C22H32Cl2Cu2N6O10 [P-1] by r2SCAN+rVV10 -> hole effective mass mh* at 3° from [010] 22 m_e